DFT results

crystal	space group	system	theory	remark	result
monoclinic CrAsS$_4$	C2/m	-	r2SCAN+rVV10	-	mean bond length between the Cr site and its 6 nearest neighbours 2.373 Å
tetragonal Cu$_2$GaIn$_3$	P$\bar{4}$m2	-	WC	-	heat of formation -0.04 eV/atom
Mg2ZnCd3Se6	P1	-	PBEsol	-	compression modulus 52 GPa
Co4In3Ge	Pmmm	-	r2SCAN	-	cell volume per atom 14.3 Å³ per atom
orthorhombic Mg$_2$Ni$_4$AsP$_3$	Amm2	sheared by +3.6% between the [100] and [001] axes	HSE06	-	calculated band-gap energy 0.00 eV
monoclinic CaMg$_3$O$_2$S$_2$	C2	-	r2SCAN	-	ε(0) 10.3
rhombohedral SrCoF$_6$	R$\bar{3}$m	-	PET-OMat-S (machine-learned potential)	-	lowest Γ-point phonon frequency excluding acoustic modes (imaginary reported as negative) -62.23 cm-1
ScInAl2O6	P-3m1	-	r2SCAN	without LO-TO splitting	highest phonon wavenumber at q = 0 (without LO–TO splitting) 799 cm-1
cubic CaMgScIn	F$\bar{4}$3m	-	PET-OMAD-S (machine-learned potential)	-	Hill-averaged shear modulus G$_H$ 25.17 GPa; modulus of elasticity (Hill average) 63.68 GPa; elastic tensor component C$_{11}$ 58.66 GPa; elastic tensor component C$_{12}$ 38.37 GPa; elastic tensor component C$_{44}$ 45.47 GPa; VRH Poisson's ratio 0.265
tetragonal Sr$_2$Mg$_2$SiGe	P4mm	uniaxial strain ∥ [110]: -1.5%	r2SCAN	-	lowest Γ-point phonon frequency excluding acoustic modes (imaginary reported as negative) 95.59 cm-1
TiRu2RhAl2	P4mm	-	HSE06	-	electronic density of states near the Fermi level (within about 0.2 eV) 0.249 states/eV per atom
rhombohedral KRhSe$_2$	R$\bar{3}$m	-	HSE06	-	calculated E$_g$ (direct) 1.960 eV
MgYSc2O	P4/mmm	-	r2SCAN	-	unit cell dimension a 4.521 Å; cell parameter along the c axis 4.777 Å; ρ 3.727 g/cm3; nearest-neighbor distance averaged over all atoms 2.473 Å
Mo2GaC	P-6m2	-	r2SCAN	-	intrinsic resistivity at 300 K 30.3 μΩ-cm
Ni3Rh	Pm-3m	-	MACE-MPA-0 (machine-learned potential)	-	cell volume per atom 11.9 Å³ per atom
hexagonal Rb$_2$Ga$_2$SiGe	P$\bar{6}$m2	-	r2SCAN	doubtful: the gap is so narrow that the bands may be inverted	m$_h$* (harmonic average over directions) 0.083 m₀